DFT results

Q: What does r2SCAN give for an O atom (bonded to 3 Ga; to 4 Ga without the defect; 2.87 Å from the defect) at an O vacancy holding one H (charge -1; as H on metal; the missing O was bonded to 3 Ga; nearest metals Ga at 1.3 Å, Ga at 1.6 Å, Ga at 2.6 Å, Ga at 3.5 Å and Ga at 3.5 Å) in amorphous Ga2O3 (remark: not checked against measurements; a learned potential made the glass; metals trap two of the electrons, and in HSE06 such forms are almost never as stable as charge +1; without the cell's charged background, about 0.2 eV higher per unit of positive charge; with the core hole its sign may differ)?
A: The initial-state O 1s binding-energy shift (relative to its element's mean in the defect-free film) is -0.17 eV and the initial-state O 1s binding-energy shift (relative to the same atom without the defect) is -0.71 eV.